Simulation summary

| compound | space group | system | method | average distance between the defect S atom and 4 neighboring Si atoms [Å] |
|---|---|---|---|---|
| 4H-SiC | P63mc | S_C center, 4H, q = +2, point group C3v | PBEsol at r2SCAN's lattice | 2.183 |